First-principles data

crystal, space group, case, method, remark, result
adsorbate-free Ru(0001), -, "C atom (in C5H4; bonded to H and 2 C, and to Ru of the surface; C-C 1.41 to 1.47 Å, C-surface Ru 2.46 Å; one of 2 alike) of the adsorbed product of the step C5H5* → C5H4* + H* (earlier: Cp is adsorbed alone), 0.99 nm⁻² coverage", RPBE ΔSCF on r2SCAN+rVV10 geometries, not checked against measurements; the product may have lower forms, "core-level C 1s binding-energy shift (relative to C bonded to H and 2 C in gaseous CpH, C-C 1.35 to 1.46 Å, after adding the adsorbate-free surface's work function) -1.31 eV"
w-aluminum nitride, -, "pair made of a germanium dopant on an aluminum site and a zinc dopant on an aluminum site, charge -1, spin 1/2, about C1 symmetry, nucleus: Al with 4 N at 1.89 to 1.90 Å, 5.22 Å from the atom with the most spin", PBEsol on HSE06 geometries, this charge is never the stable one; the isotropic part lacks core polarization, isotropic ²⁷Al HFCC 16.1 MHz; ²⁷Al dipolar hyperfine coupling b (A∥ = a_iso + 2b) 0.30 MHz
reaction Si2H6* → 2 SiH3* on Si-terminated tetragonal MoSi2(112) precovered with 3.6 (Cp) per nm², -, 1.65 nm² surface supercell, RPBE//rev-vdW-DF2, "not checked against measurements; the layer rearranges into a higher form than its reference, and a lower one may exist; the search may have missed a lower arrangement of the layer", energy of reaction with all species adsorbed separately 0.59 eV
"slab model of the orthorhombic Pca21 Hf0.5Zr0.5O2 (001) surface (free-standing, 8 cation layers)", -, "1 × (F⁻ adsorbate on the positive side, substitutional F at an O site on the negative side) per 26 Å² cell, Hf and Zr occupying alternate planes, polar along c", LDA on r2SCAN+rVV10 geometries, "not checked against measurements; rough, as the bare film leaves this phase", "reaction energy ΔEr of the bare film with HF, releasing H2O, per pair of charges placed on the faces (negative if exothermic) -1.814 eV"
"N substituting for O, with H added, near the a-Al2O3/a-InGaZnO4 interface", -, "depth in a-InGaZnO4 = 6.6 Å, relative to interface 2", hybrid DFT (HSE06), one site in one model; a metastable level; the passivant doesn't stay bonded at the defect; includes a wider rearrangement of the stack; an unsure charge correction; this method missed its lab check, (+5/+4) charge transition level above the VBM of amorphous InGaZnO4 1.33 eV
hydroxylated (001) face of anatase-phase TiO2 bearing 4.7 terminal OH groups per square nanometer, -, "O atom (in C3H9O3Ti; bonded to C and Ti, and to Ti of the surface) of the adsorbed product of the step O-H* + Ti(OMe)4 → O-Ti(OMe)3* + MeOH, 0.78 nm⁻² coverage", r2SCAN+rVV10, the real surface's full reconstruction is left out; the product may have lower forms, d_O-C 1.42 angstrom; d_O-Ti 1.95 angstrom; distance from adsorbate O to the bonded surface Ti atom 2.01 angstrom; vertical offset Δz from the highest non-H atom of the pre-adsorption surface 0.5 angstrom
wurtzite zinc oxide, P63mc, "pair made of a lithium dopant on a zinc site and lithium in an interstitial position, charge 0, Cs symmetry, local vibrational mode: the 2nd highest of 8, shared by the defect's Li and Li", DFT (r2SCAN), the structure may be metastable in r2SCAN, "mode kinetic energy fraction on the defect Li with the longer nearest-neighbor Li–O distance 0.30; E_kin(atom)/E_kin(mode) for the defect Li closer to its nearest O 0.26; normalized kinetic energy distribution (KED) weight in the mode for a neighboring O atom 1.81 Å away from the defect's Li 0.24; normalized kinetic energy distribution (KED) weight in the mode for a neighboring O atom 1.82 Å away from the defect's Li 0.14; polar angle of the atomic motion, measured from c, for the defect Li with the larger minimum Li–O separation 86 °"
theta-Al2O3, C2/m, "vacancy of Al next to interstitial H, charge +1, spin 3/2, on the Al site with 4 O at a mean 1.77 Å, about Cs symmetry, nucleus: Al with 4 O at 1.75 to 1.80 Å, 3.38 Å from the atom with the most spin, mean of 2 alike", hybrid DFT (HSE06), -, ²⁷Al CQ -8.57 MHz; nuclear quadrupole coupling asymmetry η 0.40; net spin within the atom's Voronoi cell -0.003 electrons; site-projected net spin of s character (PAW sphere) -0.002 electrons; p contribution to the site's PAW-sphere spin magnetisation -0.003 electrons; Nd↑ − Nd↓ in the atom's PAW sphere 0.001 electrons
Ga-Zn-O in the amorphous phase (Ga:Zn at. ratio 1:1), -, "Zn atom (neighbours O at 1.87, 1.89 and 2.02 Å; nearest metal Zn at 2.65 Å; 2.58 Å from the defect) at interstitial H (charge +1; as a hydroxyl; nearest metals Zn at 2.2 Å, Ga at 2.3 Å, Zn at 2.4 Å, Zn at 2.6 Å and Ga at 2.6 Å)", DFT (r2SCAN), "not checked against measurements; a learned potential made the glass; without the cell's charged background, about 0.2 eV higher per unit of positive charge; with the core hole its sign may differ", "Zn 1s binding energy shift without final-state effects, relative to the Zn average in the defect-free film 1.03 eV; initial-state Zn 1s core-level shift (CLS) from the same atom's binding energy in the pristine structure 0.78 eV"
"Y,H-codoped polar orthorhombic HfO2 (Pca2₁) with Y on 3.12% of cation sites and H on 1.56% of anion sites", -, "σ = 0, Hf31YO63H SQS (one configuration), lowest path found for P reversal of 32 f.u., no constraint on the path", HSE06 on r2SCAN+rVV10 geometries, -, calculated band gap Eg (at the transition state) 5.95 eV
Rh(001)/P4mm-PbTiO3(001)/Rh(001) junction in short circuit, -, "16-cation-plane film, TiO2-terminated at the bottom and PbO-terminated at the top, Rh (fcc) strained to the film in-plane lattice, sharp interfaces, single domain, polarization up toward the top electrode, plane numbering starting at the interface the polarization points away from", r2SCAN+rVV10, not checked against measurements, out-of-plane polar cation–anion displacement δz in cation plane 13 0.34 angstrom; out-of-plane polar cation–anion displacement δz in cation plane 14 0.48 angstrom; out-of-plane polar cation–anion displacement δz in cation plane 15 0.35 angstrom; out-of-plane polar cation–anion displacement δz in cation plane 16 0.49 angstrom
second intermediate of Si–O bond scission in SiF3–OSi(OH)3 (SiO2 cluster model) by aqueous F⁻, -, "6 further explicit waters, etchant at 1 mol/L, associative path; at this point: adduct", ωB97M-V/SMD//B3LYP-D4, -, WBI of the Si–O bond to the leaving group 0.55; IAO charge on the central Si atom 1.97 e; leaving O atom charge (IAO) -1.02 e
zincblende zinc sulfide, F-43m, indium dopant on a zinc site, DFT (r2SCAN), -, no. of unpaired electrons for defect charge +1 0.0; no. of unpaired electrons for defect charge 0 1
an intermediate of the gas-phase ligand exchange Ir(acac)(CO)2 + GeH4 → IrH(CO)2 + GeH3OC(CH3)(CHC(CH3)(O)), -, "singlet, whose only reacting bonds are the old Ir-O and the new Ir-H, off the path; acac: acetylacetonate", ωB97M-V//ωB97X-D3(BJ), not checked against measurements, 298 K enthalpy referenced to the isolated reactants -38.8 kJ/mol
amorphous In-Ga oxide (In:Ga = 2:1), -, "O atom (bonded to 2 In and 1 Ga; to 3 In and 1 Ga without the defect; 3.07 Å from the defect) at interstitial H (charge -1; as a hydroxyl; nearest metals Ga at 2.4 Å, In at 2.5 Å, In at 2.7 Å, In at 2.9 Å and In at 3.0 Å)", HSE06 on r2SCAN geometries, "such values missed their lab check; a learned potential made the glass; the structure isn't a minimum in HSE06; it may ionize in a larger cell; metals trap two of the electrons, and in HSE06 such forms are almost never as stable as charge +1", ¹⁷O quadrupole coupling C_Q (eQV_zz/h) 4.30 MHz
a-InGaZnO (In:Ga:Zn = 2:3:1), -, hydroxyl's O at interstitial H (charge +1), LAK ΔSCF on r2SCAN geometries, "a learned potential made the glass; without the cell's charged background, about 0.2 eV higher per unit of positive charge; some sites aren't minima in HSE06; some sites include a lasting rearrangement of the glass", "O 1s ⟨ΔEb⟩ over 34 sites (zero at the mean O binding energy of the film without defects) 1.51 eV; lowest O 1s core-level shift among 34 sites, relative to the mean O 1s binding energy of the defect-free film 1.00 eV; highest O 1s core-level shift among 34 sites, relative to the mean O 1s binding energy of the defect-free film 2.27 eV; O 1s XPS binding-energy shift from the element's average in the defect-free film (mean over the 4 sites 2-fold coordinated by Ga) 1.76 eV; O 1s core-level binding energy shift relative to the O average in the defect-free film, averaged over the 3 sites bonded to 2 In and 1 Zn 1.33 eV; O 1s XPS binding-energy shift from the element's average in the defect-free film (mean over the 6 sites 3-fold coordinated by In) 1.48 eV"
polar orthorhombic hafnium oxide, Pca21, "lanthanum dopant on a hafnium site, charge 0, spin 1/2, about C1 symmetry, nucleus: Hf with 7 O at 2.03 to 2.27 Å, 4.01 Å from the atom with the most spin", hybrid DFT (HSE06), "a lower, rearranged state exists; the electron may be partly the host's own", net spin within the atom's Voronoi cell 0.007 electrons; p contribution to the site's PAW-sphere spin magnetisation 0.002 electrons; Nd↑ − Nd↓ in the atom's PAW sphere 0.003 electrons
homogeneous gas-phase protolytic reaction between WOCl4 and CH3CH2OH producing WO(CH3CH2O)Cl3 and HCl, -, -, CCSD(T)//ωB97X-D3(BJ), the same calculation in ωB97M-V missed its lab check on transition metals' reaction enthalpies, enthalpy of reaction at 298 K -43.2 kJ/mol
ordered Ga0.5Al0.5Sb, P-4m2, "barium dopant on a gallium site, alloy with ordered site occupancies", r2SCAN+rVV10, -, "nearest-neighbour Ba–Sb distance, charge state 0 3.20 angstrom; Ba dopant offset from the lattice site at q = 0 1.19 angstrom; nearest-neighbour Ba–Sb distance, charge state -1 3.17 angstrom; Ba dopant offset from the lattice site at q = -1 1.31 angstrom"
the reaction CH3CH2I* → CH3CHI* + H* on Mo(110) precovered with 1.7 C6H6 per nm², -, 1.75 nm² cell, optB88-vdW//rev-vdW-DF2, "the same calculation in rev-vdW-DF2 missed its lab check on clean surfaces' barriers; the clean surface's value is doubtful; only an estimate, as no saddle converged; a reactant or product has no intact minimum; the clean surface's cell may differ in width; further bonds break past the saddle", "coverage-induced shift of the transition-state energy from its clean-surface value, both relative to the gas phase -0.11 eV"
pristine TiN (100) facet, -, "surface Ti atom (bonded to 5 N, and to C of the adsorbate; 0.1 Å below the adsorbate-free surface's top heavy atom; one of 2 alike) beside intact adsorbed CF, 0.86 nm⁻² coverage", PBEsol ΔSCF on r2SCAN+rVV10 geometries, "its lab check passed, but had no case like this; its calibration, in a metal, may not carry over; at best metastable, as a reacted form is lower", "EB(Ti 2p3/2) (EF = 0, calibrated to one experimental line) 454.80 eV"
reaction [Pb(C6H4O2)(H2O)2] + C6H4O2²⁻ ⇌ [Pb(C6H4O2)2]²⁻ + 2 H2O in aqueous solution, -, "ligand, in any protonation state: catecholate", r2SCAN-D4/SMD//B3LYP-D4 with 12 explicit outer waters, the same calculation in ωB97M-V/SMD missed its lab check; the method's mean absolute error on like measurements is 2.9 log units, decadic logarithm of the complexation constant at 25 °C 6.1
"ZrO2:Ho (Pca2₁, 18.8% cation-site substitution, 4.69% of O sites vacant for charge balance)", -, "stress-free, Zr26Ho6O61 SQS supercell, one configuration", DFT (r2SCAN), not checked against measurements; the polar phase is strongly distorted; a more distorted form of the stress-free polar phase is lower, lattice parameter a 5.259 angstrom; unit-cell edge b 5.139 angstrom; c-axis lattice constant 5.175 angstrom
a-InGaZnO (In:Ga:Zn = 10:1:1), -, "O atom (bonded to 4 In; 3.23 Å from the defect) at an O vacancy (charge +2; the missing O was bonded to 3 In and 1 Ga; nearest metals Ga at 2.0 Å, In at 2.3 Å, In at 2.4 Å, In at 2.9 Å and In at 3.5 Å)", LAK on r2SCAN geometries, such values missed their lab check; a learned potential made the glass; includes a lasting rearrangement of the glass, ¹⁷O quadrupole coupling C_Q (eQV_zz/h) 2.30 MHz
Zn at the Σ3 (111)[1-10] symmetric tilt grain boundary in fcc Rh, -, one solute atom per 0.75 nm², DFT (r2SCAN), only its sign was checked against measurements; the host has moments that may be an artifact, "Rice-Wang strengthening energy per solute atom (positive = strengthening, negative = embrittling), solute in its most stable site on either fracture surface -0.44 eV; solute-induced change in work of separation, with the solute at its most stable site on either fracture surface -0.09 J/m²"
bilayer of H-WSeTe (Te-W-Se from the bottom) on H-WSeTe (Se-W-Te from the bottom) sliding from AbA BaB to AbA CbC stacking, -, "registry given bottom first, anions in caps", optB86b-vdW, not checked against measurements; sensitive to the choice of valence shells, Eb per unit area between layers stacked AbA BaB 26.52 meV Å⁻²; energy barrier for sliding out of AbA BaB stacking 52.48 meV per unit cell; sliding barrier per unit area Eb/A from AbA BaB stacking 5.210 meV Å⁻²; E_barrier (sliding from AbA CbC) 0.56 meV per unit cell; maximum interlayer shear traction on sliding away from AbA BaB stacking 925 MPa
In-Zn-O in the amorphous phase (In:Zn at. ratio 5:1), -, "Zn atom (bonded to 4 O at 1.91 to 2.09 Å), defect-free, melt-quenched sample 3", DFT (r2SCAN), such values missed their lab check; a learned potential made the glass, C_Q(⁶⁷Zn) -25.4 MHz; asymmetry parameter of the nuclear quadrupole interaction 0.61
gas-phase silylation Ni(dmap)2 + SiH2Cl2 → Ni(SiHCl2)(dmap) + Hdmap, -, "Hdmap: 1-dimethylamino-2-propanol, dmap: 1-dimethylamino-2-propoxide", PW6B95-D3(BJ)//ωB97X-D3(BJ), not checked against measurements; a ground state's spin is unsure, enthalpy of reaction at 298 K 114.9 kJ/mol
α-cristobalite SiO2(101) surface with 4.9 single silanol groups per nm², -, "band of the O-H stretch of hydrogen-bonded OH bonded to Si (one mode per cell) at the reacting site before the step O-Ru(C5H5)* + H2O + H2O → O-Ru(OH)* + CpH + H2O (earlier: RuCp2 binds at O-H and loses Cp as CpH), 1.6 nm² supercell", r2SCAN+rVV10, -, "mean bond length ⟨r⟩ of the stretching bonds 0.977 angstrom; interatomic force constant along the bond axis, from the Cartesian Hessian 43.5 eV/Å²; H···O hydrogen-bond length 2.10 angstrom"
perovskite NaTaO3, -, "(110) film at +2% biaxial strain, space group Pna21, pseudocubic axes a ≤ b, single domain at 0 K and fixed strain", DFT (LDA), "the same calculation in r2SCAN+rVV10 missed its lab check; functionals disagree on how polar it is; the cell is polar, so this may be a frozen ferroelectric's response; the soft mode is very sensitive to the pseudopotentials", minimum principal static relative permittivity 98.1; intermediate principal static dielectric constant 136; max. principal static k-value 940
a-InGaZnO (In:Ga:Zn = 1:3:6), -, "Ga atom (neighbours O at 1.79, 1.84, 1.84 and 1.89 Å; nearest metal Ga at 3.00 Å; 3.64 Å from the defect) at an O vacancy (charge +2; the missing O was bonded to 1 Ga and 3 Zn; nearest metals Zn at 1.7 Å, Ga at 2.3 Å, Ga at 2.6 Å, Zn at 2.8 Å and Zn at 2.8 Å)", LAK on r2SCAN geometries, such values missed their lab check; a learned potential made the glass; includes a lasting rearrangement of the glass, quadrupole interaction constant C_Q of the ⁷¹Ga nucleus 15.9 MHz; asymmetry parameter of the nuclear quadrupole interaction 0.21
"Si0.5Ge0.5(100), with OH on each dimer's Si and H on its Ge, on alternate sides of the row", -, "reaction O-H* + Si2Cl6 → O-Si(SiCl3)Cl2* + HCl (first ligand exchange; SiCl3 = trichlorosilyl), surface cell area 1.22 nm²", transition-state theory on RPBE//r2SCAN+rVV10, r2SCAN+rVV10 missed its lab check on barriers; one random arrangement of the alloy; this method's largest rise lies between other states, "base-10 logarithm of the per-site rate (s⁻¹, per free site) of barrier crossing from the gas at 1 Torr and 100 °C -19.3; base-10 logarithm of the per-site rate (s⁻¹, per free site) of barrier crossing from the gas at 1 Torr and 200 °C -15.4; base-10 logarithm of the per-site rate (s⁻¹, per free site) of barrier crossing from the gas at 1 Torr and 300 °C -12.9; base-10 logarithm of the per-site rate (s⁻¹, per free site) of barrier crossing from the gas at 1 Torr and 400 °C -11.1"